Computed values

According to r²SCAN, MnBr2Cl (Pnna, orthorhombic) has a Curie temperature of 102 K, a mean field temperature of 151 K, a Curie Weiss temperature of 151 K, a magnon bandwidth of 36 meV, a spin wave stiffness of 99 meV Å² and an exchange stiffness of 1.6 pJ/m.
At the r²SCAN level, LaNiIrGe2 (I-4m2, tetragonal) shows a Curie temperature of 142 K, a spin wave stiffness of 649 meV Å² and an exchange stiffness of 2.4 pJ/m.
At the r²SCAN level, Li4RhO4 (P-1, triclinic) shows a Curie temperature of 12 K, a mean field temperature of 63 K, a Curie Weiss temperature of 63 K, a magnon bandwidth of 77 meV, a spin wave stiffness of 13 meV Å² and an exchange stiffness of 0.06 pJ/m.
According to r²SCAN, HfTiMn2 (P4/mmm, tetragonal) has a Curie temperature of 1020 K, a mean field temperature of 1260 K, a Curie Weiss temperature of 1260 K, a magnon bandwidth of 619 meV, a spin wave stiffness of 1140 meV Å² and an exchange stiffness of 25 pJ/m.